With DFT (PBEsol), we obtain for B substituting for Si (site 4 of 4) in TiSi4C5 (Cm) (1 in 12) a substitution energy of 2.63 eV.
Calculations on the (110) surface of Sr2Ca2Mg (I4/mmm) (5.9 Å film) with HSE06 hybrid DFT yield a work function of 2.59 eV.
With r2SCAN meta-GGA, we obtain for the (110) surface of NbWMo2 (F-43m) (6.7 Å film) a density of states within about 0.2 eV of the Fermi level of 1.037 states/eV per atom.
Calculations on neutral selenium on the molybdenum site (next to 6 S) in SnMo3S5Se3 (P3m1) (36-atom cell, from the pure elements) with r²SCAN+rVV10 yield a formation energy of 5.11 eV.
With DFT (PBEsol), we obtain for a neutral Pt vacancy (5-fold site) in Y2CrPt3Si4 (P-4m2) (30-atom cell) a density of states within about 0.4 eV of the Fermi level of 0.423 states/eV per atom, a spin polarisation near the Fermi level of -2.12 %, a net spin moment of the cell of 6.259 μB and a largest spin moment on one atom of 2.113 μB.
With evGW@r²SCAN, we obtain for Bi3SbP4S4 (P1) a theoretical band gap of 1.62 eV.
Calculations on an ultrathin sheet of Pt3SeS5 (Cm) (2 layers) with r²SCAN+D3(BJ) (remark: doubtful) yield a mean electron effective mass of 0.39 m_e.
With DFT (PBEsol), we obtain for a neutral gold monovacancy in AuMn2N (R-3m) (28-atom cell, from the pure elements) a formation energy of 1.59 eV.
With r2SCAN meta-GGA, we obtain for ZnAgAsO4 (I-4) (remark: doubtful) a hole mass (harmonic mean over directions) of 2.166 m_e.
With HSE06 hybrid DFT, we obtain for neutral interstitial strontium in Pd7Sr3Si2 (C2/m) (36-atom cell, from the pure elements) (remark: doubtful: it includes the strain energy of another functional's geometry) a formation energy of 4.80 eV.
Calculations on a neutral O vacancy (site 2 of 3) in CaCoS2O8 (C2/m) (36-atom cell) with HSE06 hybrid DFT yield a theoretical widest gap near the Fermi level of 4.752 eV, a theoretical gap between filled and empty levels of 4.752 eV, a net spin moment of the cell of 9 μB and a largest spin moment on one atom of 2.705 μB.
Calculations on MgZnSSe (Cm) with r2SCAN meta-GGA yield a lattice constant a of 14.78 Å, a lattice constant b of 4.007 Å, a lattice constant c of 9.551 Å and a β of the conventional cell of 105.1 °.
With DFT (PBEsol), we obtain for neutral palladium on the zinc site (site 2 of 3) in AlZn4Pd3La2 (P-4m2) (30-atom cell) a density of states within about 0.4 eV of the Fermi level of 0.529 states/eV per atom.
Calculations on a VHf4N4(100) slab (I4/m) (3.4 Å film) with DFT (PBEsol) yield a surface energy of 2.23 J/m2.
With HSE06 hybrid DFT, we obtain for a ZnIr2Cr(110) slab (P4/mmm) (9.6 Å film) a theoretical band gap of 0.00 eV.
Calculations on the (11-20) surface of HgZn2S3 (R3m) (7.8 Å film) with HSE06 hybrid DFT yield a surface energy of 0.27 J/m2.
With HSE12, we obtain for the (11-20) surface of SnGe4Se2Te3 (R3m) (4.1 Å film) an electron affinity of 3.75 eV.
With PET-MAD-S 1.6 (machine-learned potential), we obtain for an Al2Hf3(100) slab (P4_2/mnm) (7.5 Å film) a surface energy of 2.20 J/m2.
With r2SCAN meta-GGA, we obtain for a mercury-for-gallium substitution in Al2GaSb3 (Cc) (1 in 6) a theoretical widest gap near the Fermi level of 1.078 eV and a theoretical gap between filled and empty levels of 0.000 eV.
With rVV10, we obtain for a neutral Se vacancy (site 2 of 2) in Sn5S6Se4 (P-3m1) (45-atom cell, from the pure elements) a formation energy of 0.89 eV.
With HSE06 hybrid DFT, we obtain for a cadmium-for-aluminum substitution (next to 5 Al and 6 Cu) in eta2-CuAl (1 in 15) a substitution energy of 0.51 eV.
With vdW-DF-cx, we obtain for a CuAg3(11-20) slab (R-3m) (7.0 Å film) (remark: doubtful: it includes the strain energy of another functional's geometry) a surface energy of 1.49 J/m2.
Calculations on the (110) surface of NiFe2Se4 (C2/m) (9.9 Å film) with DFT (PBEsol) yield a work function of 4.96 eV.
With HSE06 hybrid DFT, we obtain for a Mn2ScYCSi2(010) slab (Cm) (7.4 Å film) a density of states within about 0.2 eV of the Fermi level of 0.350 states/eV per atom, a spin polarisation near the Fermi level of 29.62 % and a largest spin moment on one atom of 3.287 μB.